Computed values

Within DFT-r2SCAN, the (211) Zr2WSi2 surface (P4/mbm, tetragonal) is found to have a surface formation energy of 2.21 J/m².